Simulation summary

When a Zn_Ga center in Ba3Ga2Ge2 (Immm) (1 in 10) is calculated with HSE06 hybrid DFT, the average DOS within approximately ±0.4 eV of the Fermi level is 0.300 states/eV per atom.